Computed values

* Ru-Co-Ni-Al compound Ru2CoNi2Al3 [R3m, rhombohedral]: HSE03 average DOS within approximately ±0.4 eV of the Fermi level 0.363 states/eV per atom, spin polarization around the Fermi energy -25.39 %, max. atomic spin moment m_s 2.295 μB
* ScRu4Sn6 [I-42m], (001) surface, 9.8 Å film: LDA (remark: doubtful: it includes the strain energy of another functional's geometry) specific surface energy 1.77 J/m2
* Y-Ni-Ga compound Y2Ni2Ga [Immm, orthorhombic], (0 1 0) surface plane, t_film = 10.6 Å: r2SCAN work function φ 3.74 eV
* Sc6Ge2PTe3(0 1 0) surface [C2/m, monoclinic], t_film = 5.9 Å: PBEsol work function φ 3.99 eV
* Cu2TeBr6 [R-3, rhombohedral], two-dimensional (2D) nanosheet, 1L: rVV10 hole conductivity effective mass (directional harmonic mean) 0.822 m₀
* YAgSSe(10-11) surface [R-3m, rhombohedral], t_film = 11.2 Å: r2SCAN+D3(BJ) VBM depth below vacuum 5.42 eV
* Sc-Pd-Sn compound Sc2Pd3Sn2 [R3m, rhombohedral], (11-20) surface plane, t_film = 11.3 Å: r2SCAN+SOC work function φ 3.99 eV
* In4Al2P5Sb [P1, triclinic], selenium substituting for phosphorus (site 4 of 5), 1 out of 10: HSE06 computed largest spacing between adjacent energy levels near the Fermi level 0.922 eV, computed HOMO-LUMO gap 0.000 eV
* KTe3O6F [R-3, rhombohedral], neutral oxygen self-interstitial, periodic cell with 44 atoms: r2SCAN maximum atomic displacement in the host lattice 0.455 Å
* Co2NiPtB4 (cobalt nickel platinum boride) [Cm, monoclinic]: PET-OMat-S (machine-learned potential) Voigt–Reuss–Hill shear modulus 94.36 GPa, Young's modulus E in the Hill approximation 254.1 GPa, highest phonon frequency at q = 0 for the cell used in the calculation 755.0 1/cm, Poisson's ratio (Voigt–Reuss–Hill average) 0.346, polycrystalline longitudinal sound velocity 6.361 km s⁻¹, speed of sound (shear waves, polycrystal) 3.084 km s⁻¹
* HfZrTi2Te8 (hafnium zirconium titanium telluride) [C2/m, monoclinic]: MS-B86bl (remark: doubtful) average DOS within approximately ±0.4 eV of the Fermi level 0.367 states/eV per atom
* Ge2BiSb3Te8 [Cm, monoclinic], tin substituting for antimony (site 2 of 3), 1 out of 9: r2SCAN (remark: doubtful: it includes the strain energy of another functional's geometry) substitutional energy -0.24 eV
* Ce2Br5 (cerium bromide) [P21/m, monoclinic], (0 0 1) surface plane, t_film = 13.4 Å: MS1 VBM depth below vacuum 4.30 eV
* Pt-Ag compound PtAg5, thin film exposing the (10-10) face, approximately 13 Å in thickness, {11-20}-oriented in the parent hexagonal frame, mercury in place of the outermost silver: BLYP work function φ 2.56 eV
* Ti-V-Mn compound Ti3VMn4 [P4/mmm, tetragonal], neutral vanadium antisite on the titanium site (site 1 of 2), 32-atom cell, μ_i = μ_i(pure element): TM (remark: doubtful: it includes the strain energy of another functional's geometry) formation energy -0.10 eV
* GeO2(1 0 0) surface [Pnma, orthorhombic], t_film = 4.8 Å: PBEsol VBM depth below vacuum 7.37 eV